r2SCAN meta-GGA gives LuAsS<sub>2</sub> (#8) an average electron effective mass of 0.38 m_e. HSE06 hybrid DFT gives La<sub>3</sub>YBi<sub>4</sub> (#65) a wavenumber of the lowest-lying optical phonon at the Brillouin zone centre (negative if imaginary) of 48.19 cm-1. BLYP predicts that Cs2AgRhF6 (Fm-3m) has a theoretical direct band gap of 1.409 eV. HSE06 hybrid DFT predicts that Cd<sub>3</sub>Zn<sub>2</sub>Se<sub>3</sub>STe (#8) has a theoretical direct band gap of 1.314 eV.